r²SCAN gives tetragonal (P42/nmc) ZrO2 with uncompensated vacancies on 6.25% of the O sites (stress-free, Zr32O60 cell) (remark: not checked against measurements) a mean optical permittivity of 6.22.